Simulation summary

LAK on r²SCAN geometries predicts that Ce-substituted InGaZnO$_4$ (R3m, 11.1% of the Zn sublattice, 1.4×10²¹ cm⁻³) (host crystal with unmixed Ga and Zn layers at its undoped r2SCAN lattice constants, regularly spaced neutral dopants, without spin-orbit effects) (remark: not checked against measurements) has a mean energy of the second-lowest majority-spin Ce f level in the conduction band (above the valence band edge) of 5.08 eV, a bottom of the second-lowest majority-spin Ce f level in the conduction band (above the valence band edge) of 4.21 eV, a top of the second-lowest majority-spin Ce f level in the conduction band (above the valence band edge) of 5.69 eV, a filling of the second-lowest majority-spin Ce f level in the conduction band of 0.0 % and a share on Ce of the second-lowest majority-spin Ce f level in the conduction band of 78 %.
optB88-vdW//rev-vdW-DF2 gives Si$_2$Cl$_6$ adsorbed on Si-terminated TaSi$_2$(10-12) precovered with 6.5 Br per nm² (slab area 1.53 × 10⁻¹⁴ cm² per cell) (remark: the same calculation in rev-vdW-DF2 missed its lab check on clean surfaces) a binding energy to the surface (negative if bound) of -0.64 eV and a change in adsorbate binding energy from the clean surface (positive = weakened, negative = strengthened) of 0.03 eV.
LAK on r²SCAN geometries gives an In atom (bonded to 6 O and 1 H; to 6 O without the defect; 2.25 Å from the defect) at an O vacancy with one H 2.3 Å away (charge +1; as H on metal; the missing O was bonded to 1 In, 1 Ga and 2 Zn; the metals nearest to the vacant site are Ga at 2.0 Å, Zn at 2.2 Å, Zn at 2.4 Å, In at 3.0 Å and Ga at 3.1 Å) in am-InGaZnO$_4$ (remark: such values missed their lab check, which had only other elements; a learned potential made the glass) a ¹¹⁵In quadrupole coupling C_Q (eQV_zz/h) of 146 MHz.
r²SCAN predicts that a Ga atom (bonded to 5 O; 3.37 Å from the defect) at an O vacancy with one H 3.1 Å away (charge -1; as H on metal; the missing O was bonded to 1 Ga and 2 Zn; the metals nearest to the vacant site are Zn at 1.6 Å, Ga at 1.6 Å, Zn at 2.2 Å, Zn at 2.6 Å and In at 3.3 Å) in a-In–Ga–Zn–O with cation ratio In:Ga:Zn = 2:1:1 (remark: not checked against measurements; a learned potential made the glass; the structure isn't a minimum in HSE06; it may ionize in a larger cell; metals trap two of the electrons, and in HSE06 such forms are almost never as stable as charge +1; without the cell's charged background, about 0.2 eV higher per unit of positive charge; with the core hole its sign may differ) has a Ga 1s binding energy shift in the initial-state approximation, relative to the Ga mean in the pristine film of -0.42 eV and a Ga 1s binding energy shift without final-state effects, relative to the same atom in the absence of the defect of -0.03 eV.
TASK on r²SCAN geometries predicts that Ce-doped ZnO (P63mc, 2.08% of Zn sites substituted, 8.8×10²⁰ cm⁻³) (neutral dopant array, unrelaxed cell (undoped r2SCAN lattice), site symmetry m, SOC off) (remark: not checked against measurements; another form is close in energy, and other methods may prefer it; the relaxation didn't fully converge) has a magnetic moment per dopant atom of 1 Bohr magnetons, a Ce magnetic moment of 0.89 Bohr magnetons and a magnetic moment on the nearest neighbors of Ce of -0.05 Bohr magnetons.
r²SCAN+rVV10//rev-vdW-DF2 predicts that N$_2$O(a) → N$_2$(a) + O(a) on Ru(0001) precovered with 1.3 2,4-dimethylpentadienyl/nm² (1.59 nm² cell, dmpd: 2,4-dimethylpentadienyl) (remark: the same calculation in rev-vdW-DF2 missed its lab check on clean surfaces' barriers; the clean surface's value is doubtful; the clean surface's cell may differ in width) has a coverage-induced shift of the transition-state energy from its clean-surface value, both relative to the gas phase of -0.03 eV.
r²SCAN on HSE06 geometries gives the Al-Mo pair ($\mathrm{Al_{In}}$–$\mathrm{Mo_{In}}$) in cubic In$_2$O$_3$ (charge +1, spin 1, on the In site with 6 O at a mean 2.18 Å and the In site with 6 O at a mean 2.19 Å, about C1 symmetry, nucleus: In with 6 O at 2.13 to 2.28 Å, 3.31 Å from the atom with the most spin) an e²Qq/h of ¹¹⁵In of -125 MHz and a Voronoi spin population of the atom of 0.008 electrons.
PBEsol on rescaled r²SCAN geometries gives the Ti_Al + N_i defect complex in RuAl [Pm-3m, No. 221] (CsCl-type structure, 108-site supercell) (remark: not checked against measurements) a binding energy (most stable structure identified, positive for attraction and negative for repulsion) of 0.447 eV.